First-principles data

crystal	space group	experiment	functional	shear modulus [GPa]	Young's modulus [GPa]	Poisson ratio	density [g/cm³]	hydrostatic bulk modulus [GPa]	universal anisotropy index
C12H12CoN10O10S2	P-1	-	r2SCAN+rVV10	7.9	20.7	0.31	1.94	16.1	2.3
YNi2As2	P4/nmm	-	r2SCAN meta-GGA	48.9	131	0.34	7.44	134	0.13
TaGe2	P6222	density = 11.392 g/cm³ (CrSi2 type, X-ray density)	r2SCAN meta-GGA	116	282	0.21	11.3	161	0.12
InGeS3	C2/m	-	r2SCAN+rVV10	17.7	45.2	0.27	4.16	28.9	2.7